Computed values

SCAN run on rhombohedral AlYO3 [#155] finished: computed widest band gap in the vicinity of the Fermi level = 4.811 eV, computed gap between the highest occupied and lowest unoccupied levels = 4.811 eV